interstitial H close to the a-SiO<sub>2</sub>/(010)-oriented β-Ga<sub>2</sub>O<sub>3</sub> interface, on the a-SiO<sub>2</sub> side, 1.6 Å from interface 2, bonds: 1 O at charge +1, 1 Ga at charge -1
functional: HSE06
remark: one site in one model; a metastable level; includes a wider rearrangement of the stack; the H stays a proton, with its electrons on the stack's own atoms; its depth differs with its charge; this method missed its lab check; includes rebonding
vertical level above valence band of β-Ga2O3 (charge 0 to -1): 5.08 eV
relaxation energy after the vertical transition (charge 0 to -1): 2.70 eV
vertical level above valence band of β-Ga2O3 (charge -1 to 0): 0.58 eV
relaxation energy after the vertical transition (charge -1 to 0): 1.81 eV
mass-weighted displacement ΔQ between the charge states (0/-1): 15.4 amu^½ Å